| formula | symmetry | theory | result |
|---|---|---|---|
| Al1 Cs1 F4 | #140 | r²SCAN | mean Bader charge (Cs) 0.93 e; mean Bader charge (Al) 2.64 e; mean Bader charge (F) -0.89 e |
| Ba2AgCuSe2F2 | P-4m2 | r²SCAN | mean Bader charge (Ag) 0.20 e; mean Bader charge (Ba) 1.58 e; mean Bader charge (Cu) 0.36 e; mean Bader charge (Se) -1.01 e; mean Bader charge (F) -0.86 e |
| Mn2Pd3Al | P2/m | r²SCAN | mean Bader charge (Mn) 0.79 e; mean Bader charge (Pd) -1.10 e; mean Bader charge (Al) 1.74 e |
| C16H15NO5 | #4 | r2SCAN+rVV10 | mean Bader charge (C) 0.37 e; mean Bader charge (H) 0.08 e; mean Bader charge (O) -1.19 e; mean Bader charge (N) -1.27 e |